Compound & System & Theory & Remark & Mean cation–O bond length for 2-coordinate O on the higher-vacuum-level side [angstrom] & Average Bader charge of O bonded to 2 cations at the surface with the higher vacuum level [e] & Mean cation–O bond length for 3-coordinate O on the higher-vacuum-level side [angstrom] & Average Bader charge of O bonded to 3 cations at the surface with the higher vacuum level [e] \\
\hline
substrate-free Hf0.5Zr0.5O2 film 6 cation layers thick, cut parallel to the (100) plane of the non-polar Pbcn crystal & (hkl) in the 4.9 × 5.7 × 5.2 Å cell setting, Hf/Zr ordered in alternate planes, in-plane εxx = εyy = -3%, no adsorbates & r2SCAN+rVV10 & not checked against measurements; it may have no barrier to the lower form; only metastable & 2.05 & -1.28 & 2.09 & -1.32 \\